Au6AgSn5 (Pm), Zn substituting for Ag, 1 in 4 | HSE | density of states N(E) averaged over approximately E_F ± 0.4 eV 0.299 states/eV per atom
La2Rh2Au (P2/m) | GGA-PBEsol | density of states N(E) averaged over approximately E_F ± 0.4 eV 0.631 states/eV per atom | modulus of rigidity (Hill average) 23.63 GPa | VRH Young's modulus 65.23 GPa | Poisson's ratio (Voigt–Reuss–Hill average) 0.380 | longitudinal wave velocity of the polycrystalline aggregate 3.462 km s⁻¹ | S-wave velocity of the polycrystalline material 1.522 km s⁻¹
orthorhombic Ba3Mg4Au4 intermetallic (Immm, #71), B_i⁰ defect, 33-atom supercell | GGA-PBEsol | density of states N(E) averaged over approximately E_F ± 0.4 eV 0.557 states/eV per atom
IrAl2O6 (P42/mnm), neutral Al-on-Ir antisite, 36-atom cell | rMS-RPBEl | density of states N(E) averaged over approximately E_F ± 0.4 eV 0.387 states/eV per atom
monoclinic MgTa3Fe8 intermetallic (Cm, #8), O_i⁰ defect, 36-atom supercell | N12 | density of states N(E) averaged over approximately E_F ± 0.4 eV 1.073 states/eV per atom | spin polarisation of the electronic states near the Fermi level -11.58 % | net spin magnetisation per cell 34.22 Bohr magnetons | max. atomic spin moment m_s 1.763 Bohr magnetons
YRu2Ga2B (P4/mmm), Co substituting for Ru, 1 in 8 | HSE | density of states N(E) averaged over approximately E_F ± 0.4 eV 0.248 states/eV per atom
trigonal NbSn4S8Se2 (P-3m1, #164), Sb_Sn defect (next to 3 S and 3 Se), 1/16 substitution | SG4 | density of states N(E) averaged over approximately E_F ± 0.4 eV 0.225 states/eV per atom
monoclinic Zr5TaSb2 (zirconium tantalum antimonide) (C2/c, #15), Pb_Sb defect, 1/8 substitution | HSE | density of states N(E) averaged over approximately E_F ± 0.4 eV 0.637 states/eV per atom
NiAs-type AlP (P63/mmc), neutral P interstitial, 48-atom cell | GGA-PBEsol | density of states N(E) averaged over approximately E_F ± 0.4 eV 0.142 states/eV per atom
Y4RuNi3 (P4/mmm), neutral Ru-on-Ni antisite (site 1 of 2), 32-atom cell | N12 | density of states N(E) averaged over approximately E_F ± 0.4 eV 0.582 states/eV per atom
hexagonal CaHfCu4Al2 intermetallic (P-6m2, #187), Ca_Hf⁰ defect, 32-atom supercell | GGA-PBEsol | density of states N(E) averaged over approximately E_F ± 0.4 eV 0.465 states/eV per atom
trigonal Mg5Pd intermetallic (P31m, #157), Pt_Pd defect, 1/12 substitution | GGA-PBEsol | density of states N(E) averaged over approximately E_F ± 0.4 eV 0.384 states/eV per atom
tetragonal Zr2GaSb3 (zirconium gallium antimonide) (P-4m2, #115), Sn_Ga defect, 1/4 substitution | GAM | density of states N(E) averaged over approximately E_F ± 0.4 eV 0.394 states/eV per atom
tetragonal SrLaRu2Ge2 (strontium lanthanum ruthenium germanide) (P4mm, #99), V_Ru⁰ defect, 24-atom supercell | r²SCAN | density of states N(E) averaged over approximately E_F ± 0.4 eV 0.640 states/eV per atom
trigonal Ti2Ni3Si4 (titanium nickel silicide) (P-3m1, #164) | GGA-PBEsol | density of states N(E) averaged over approximately E_F ± 0.4 eV 0.430 states/eV per atom
rhombohedral Fe3Co4 intermetallic (R3m, #160), V_Co⁰ defect (next to 4 Co and 4 Fe), 28-atom supercell | r²SCAN | density of states N(E) averaged over approximately E_F ± 0.4 eV 0.645 states/eV per atom | spin polarisation of the electronic states near the Fermi level -59.89 % | net spin magnetisation per cell 60.97 Bohr magnetons | max. atomic spin moment m_s 2.957 Bohr magnetons